Experiment gives MoB (I41/amd) a density of 8.8 g/cm³ (α).
Q: What does DFT (r2SCAN) give for MoB [I41/amd]?
A: The density ρ is 8.61 g/cm^3, the energy above the convex hull of competing phases is -106 meV/atom, the cohesion energy is 6.42 eV per atom and the electronic density of states at the Fermi level N(E_F) is 0.32 per eV per atom.

Q: What does r2SCAN+rVV10 give for IrCuAs4 [P2/m]?
A: The density ρ is 8.63 g/cm^3, the energy above the convex hull of competing phases is 131 meV/atom, the cohesion energy is 4.18 eV per atom and the electronic density of states at the Fermi level N(E_F) is 0.41 per eV per atom.

Task: estimate the DFT (r2SCAN) result for DyRu2CP [Cmcm, no. 63].
Answer: density ρ 9.34 g/cm^3, energy above the convex hull of competing phases -48 meV/atom and electronic density of states at the Fermi level N(E_F) 0.30 per eV per atom

Measurements on CuSe (P63/mmc) find a cohesive energy of 603 kJ/mol (heats of formation). Measurements on CuSe (klockmannite, P63/mmc) find a density of 6.122 g/cm³ (298 K, X-ray density).
Q: What does DFT (r2SCAN) give for the copper selenide CuSe [P-6m2, no. 187]?
A: The density ρ is 5.95 g/cm^3, the energy above the convex hull of competing phases is 8 meV/atom, the cohesion energy is 3.39 eV per atom and the electronic density of states at the Fermi level N(E_F) is 0.29 per eV per atom.

Q: What does DFT (r2SCAN) give for Tl4SiO4 [I-4, no. 82]?
A: The density ρ is 7.56 g/cm^3, the energy above the convex hull of competing phases is 67 meV/atom and the cohesion energy is 4.18 eV per atom.

In experiments on KNO2 (monoclinic, Cm), the density is 1.915 g/cm³.
Task: estimate the r2SCAN+rVV10 result for KNO2 [Imm2, no. 44].
Answer: density ρ 1.98 g/cm^3, energy above the convex hull of competing phases 34 meV/atom and cohesion energy 3.87 eV per atom

Q: What does DFT (r2SCAN) give for BaSn3O4 [P-62c]?
A: The density ρ is 5.93 g/cm^3, the energy above the convex hull of competing phases is 33 meV/atom and the cohesion energy is 4.75 eV per atom.

Experimentally, MoP (P-6m2) has a density of 7.34 g/cm³.
Q: What does DFT (r2SCAN) give for hexagonal MoP?
A: The density ρ is 7.31 g/cm^3, the cohesion energy is 5.21 eV per atom and the electronic density of states at the Fermi level N(E_F) is 0.368 per eV per atom.

As measured, Y2Be2SiO7 (P-421m) has a density of 4280 kg/m³.
Q: What does DFT-LDA give for melilite-type Y2Be2SiO7?
A: The density ρ is 4.59 g/cm^3.

Task: estimate the DFT (r2SCAN) result for the Th-Ru-Pb compound Th2Ru2Pb [Cmmm, no. 65].
Answer: density ρ 12.10 g/cm^3, energy above the convex hull of competing phases -86 meV/atom, cohesion energy 5.98 eV per atom and electronic density of states at the Fermi level N(E_F) 0.56 per eV per atom

Task: estimate the DFT (PBE) result for the Th-Pt-In compound Th2Pt2In [P4/mbm, no. 127].
Answer: density ρ 13.22 g/cm^3, energy above the convex hull of competing phases -40 meV/atom, cohesion energy 6.29 eV per atom and electronic density of states at the Fermi level N(E_F) 0.69 per eV per atom

Task: estimate the DFT (PBE) result for the Na-Pd compound NaPd [Pm-3m, no. 221].
Answer: density ρ 5.76 g/cm^3, cohesion energy 2.34 eV per atom and electronic density of states at the Fermi level N(E_F) 0.25 per eV per atom

When TiS2 (P-3m1) is measured, the density is 3.22 g/cm³ (approximate).
Task: estimate the r2SCAN+D4 result for the titanium sulfide TiS2 [P63mc, no. 186].
Answer: density ρ 3.12 g/cm^3 and energy above the convex hull of competing phases 5 meV/atom

In the lab, Ca3(BO3)2 (R-3c) shows a density of 3.1 g/cm³.
Q: What does DFT (r2SCAN) give for takedaite (Ca3(BO3)2)?
A: The density ρ is 3.12 g/cm^3, the energy above the convex hull of competing phases is -52 meV/atom and the cohesion energy is 6.39 eV per atom.

Q: What does DFT (r2SCAN) give for CsRb2BiV2O8 [P-3m1, no. 164]?
A: The density ρ is 4.78 g/cm^3, the energy above the convex hull of competing phases is -8 meV/atom and the cohesion energy is 4.91 eV per atom.

Q: What does r2SCAN+rVV10 give for the sodium palladium chloride Na2PdCl4 [P21/c, no. 14]?
A: The density ρ is 3.11 g/cm^3, the energy above the convex hull of competing phases is 24 meV/atom and the cohesion energy is 3.22 eV per atom.

In experiments on LaB3O6 (C2/c), the density is 4.219 g/cm³ (single crystal, calculated from X-ray cell).
Q: What does DFT (r2SCAN) give for LaB3O6 [C2/c, no. 15]?
A: The density ρ is 4.20 g/cm^3 and the cohesion energy is 6.93 eV per atom.

Task: estimate the DFT (PBE) result for the Li-Rh compound LiRh [P-6m2, no. 187].
Answer: density ρ 6.81 g/cm^3, energy above the convex hull of competing phases -92 meV/atom, cohesion energy 3.85 eV per atom and electronic density of states at the Fermi level N(E_F) 0.82 per eV per atom

Experimentally, BaAg2Sn2 (I4/mmm) has a density of 7.47 g/cm³ (ThCr2Si2 type, X-ray density, X-ray diffraction).
Q: What does DFT (PBE) give for the Ba-Ag-Sn compound BaAg2Sn2 [I4/mmm, no. 139]?
A: The density ρ is 7.09 g/cm^3, the energy above the convex hull of competing phases is -22 meV/atom, the cohesion energy is 3.06 eV per atom and the electronic density of states at the Fermi level N(E_F) is 0.37 per eV per atom.

In experiments on InCl (P213), the cohesive energy is 2.95 eV per atom. In experiments on InCl (cubic, P213), the density is 4.19 g/cm³ (298 K).
Q: What does r2SCAN+rVV10 give for the indium chloride InCl [Fm-3m, no. 225]?
A: The density ρ is 3.96 g/cm^3 and the cohesion energy is 2.89 eV per atom.

Q: What does r2SCAN+rVV10 give for Cs2AgInCl6 double perovskite [Fm-3m]?
A: The density ρ is 4.11 g/cm^3, the energy above the convex hull of competing phases is -20 meV/atom and the cohesion energy is 3.28 eV per atom.

Task: estimate the DFT (r2SCAN) result for PrNiAs2 [Cmme].
Answer: density ρ 7.23 g/cm^3, energy above the convex hull of competing phases 52 meV/atom and electronic density of states at the Fermi level N(E_F) 0.51 per eV per atom

Q: What does DFT (r2SCAN) give for CaMg2Al20 [P3m1]?
A: The density ρ is 2.61 g/cm^3, the energy above the convex hull of competing phases is 25 meV/atom, the cohesion energy is 3.39 eV per atom and the electronic density of states at the Fermi level N(E_F) is 0.35 per eV per atom.

Experiment gives Mg3(PO4)2 (P21/c) a density of 2.74 g/cm³ (farringtonite, measured specific gravity).
Q: What does DFT (r2SCAN) give for farringtonite Mg3(PO4)2 [P21/c]?
A: The density ρ is 2.77 g/cm^3, the energy above the convex hull of competing phases is -53 meV/atom and the cohesion energy is 5.51 eV per atom.